Computed values

Ni(PF3)4 adsorbed on Ni/Si-terminated NiSi(111) precovered with 2.6 Si per nm², 1.54 nm² cell by rev-vdW-DF2 → Ni-P bond length within the adsorbate 2.10 Å, F-P bond length within the adsorbate 1.58 Å